We ran PET-OMat-S (machine-learned potential) on the (110) surface plane of CuLaNiY [No. 38] (thickness t = 8.5 Å) and found that its surface energy is 0.79 J/m².

We ran r2SCAN on CdLa$_{6}$Ru$_{6}$Zn$_{2}$ [No. 71] and found that its density of states within about 0.4 eV of the Fermi level is 0.720 states/eV per atom and its energy of mixing from La2Ru2Zn and La2Ru2Cd in the Immm structure is 4.826 meV/atom.

We ran r²SCAN+rVV10 on the (10$\bar{1}$1) surface plane of Al$_{6}$Ni [No. 148] (thickness t = 13.8 Å) and found that its work function is 4.19 eV.

We ran HISS on the (10$\bar{1}$0) surface plane of Ag$_{3}$Ba$_{2}$In$_{6}$ [No. 189] (thickness t = 22.3 Å) and found that its calculated band gap is 0.00 eV.

We ran PBEsol on a $\mathrm{Co_{Ni}}$ center in Ni$_{2}$O$_{7}$Sc$_{2}$ [No. 227] (on 1 of 8 sublattice sites) and found that its substitution energy is -0.47 eV.

When a $\mathrm{V_{Ba}}^{×}$ center in infinite-layer BaCuO$_{2}$ (supercell size: 32 atoms) is calculated with r2SCAN, the mean outward shift of the defect site's first shell of neighbours is 0.109 Å and the largest shift of a host atom is 0.112 Å.

We ran optB86b-vdW on a $\mathrm{Pt_{Ni}}$ center (next to 12 Ni) in Ni$_{7}$Zn [No. 225] (on 1 of 28 sublattice sites) and found that its density of states within about 0.4 eV of the Fermi level is 1.298 states/eV per atom, its spin polarisation near the Fermi level is -43.16 % and its largest spin moment on one atom is 0.510 μB.

We ran HSEsol on Ge substituting for As in CuCo2As2O8 [P-1] (1 in 8) (remark: doubtful) and found that its calculated widest gap near the Fermi level is 0.997 eV.

We ran LAK on a neutral Mg vacancy in MgCd3Se4 [P3m1] (32-atom cell) and found that its net spin moment of the cell is 2 μB and its largest spin moment on one atom is 0.401 μB.

We ran BEEF-vdW on a (100) film of CuNiO2 (about 7 Å thick (on the ordered crystal's own axes)) and found that its density of states within about 0.2 eV of the Fermi level is 0.257 states/eV per atom, its spin polarisation near the Fermi level is 48.24 % and its largest spin moment on one atom is 1.225 μB.

When AlLaO$_{3}$ [No. 140] is calculated with PBEsol, the calculated widest gap near the Fermi level is 3.473 eV and the calculated gap between filled and empty levels is 3.473 eV. When AlLaO3 (perovskite) is measured, the band gap is 5.6 eV (d-state bandgap).

We ran LDA on the (111) surface plane of In$_{3}$Yb [No. 221] (thickness t = 7.9 Å) (remark: doubtful: it includes the strain energy of another functional's geometry) and found that its surface energy is 0.84 J/m².

We ran vdW-DF-cx on V substituting for Zn in ilmenite-type ZnTiO3 [R-3] (25% V) and found that its net spin moment of the cell is 2.998 μB and its largest spin moment on one atom is 2.056 μB.

When a sheet of PbCdBr2I2 [C2/m] (2 layers) is calculated with r²SCAN+D3(BJ), the electron affinity is 3.64 eV.

We ran r2SCAN on a $\mathrm{Mg_{Sn}}$ center in Ag$_{2}$S$_{4}$SnZn [No. 121] (on 1 of 4 sublattice sites) and found that its lattice constant a is 5.473 Å, its lattice constant c is 12.11 Å, its mean distance from the doped site to its 4 nearest neighbours is 2.420 Å and its change in volume per atom is -1.066 %.

We ran PET-OMAD-S (machine-learned potential) on AuP$_{8}$Pd$_{3}$ [No. 148] and found that its bulk modulus is 144 GPa.

We ran PBEsol on Au$_{3}$Sb$_{2}$ [No. 72] and found that its density of states within about 0.4 eV of the Fermi level is 0.414 states/eV per atom.

We ran HSE06 on the (101) surface plane of Hf$_{3}$PdRu$_{2}$ [No. 123] (thickness t = 12.1 Å) and found that its work function is 3.59 eV.

When the (110) surface plane of Co$_{2}$MgZr [No. 225] (thickness t = 6.5 Å) is calculated with r²SCAN+rVV10, the work function is 4.19 eV.

We ran MACE-MPA-0 (machine-learned potential) on Co$_{3}$NiPd [No. 63] and found that its formation energy is 0.04 eV per atom.

When a $\mathrm{V_{Mg}}^{×}$ center in AgMgSn [No. 139] (supercell size: 30 atoms) is calculated with r2SCAN, the density of states within about 0.4 eV of the Fermi level is 0.344 states/eV per atom.

We ran PBEsol on Al$_{2}$BaPt [No. 160] and found that its density of states within about 0.2 eV of the Fermi level is 0.724 states/eV per atom, its mean Fermi velocity is 3.588 10⁵ m/s, its shear modulus (Hill average) is 28.44 GPa, its Young's modulus (Hill average) is 74.06 GPa, its elastic constant C11 is 145.2 GPa and its elastic constant C12 is 52.43 GPa.

When the (11$\bar{2}$0) surface plane of CTi$_{2}$V [No. 194] (thickness t = 4.4 Å) is calculated with PBEsol, the surface energy is 2.46 J/m².

When O$_{10}$TaV$_{3}$ [No. 115] is calculated with PET-OMat-S+D3(BJ) (machine-learned potential), the shear modulus (Hill average) is 33.95 GPa, the Young's modulus (Hill average) is 85.34 GPa, the elastic constant C11 is 196.7 GPa, the elastic constant C12 is 67.33 GPa, the elastic constant C13 is 32.09 GPa and the elastic constant C33 is 40.19 GPa.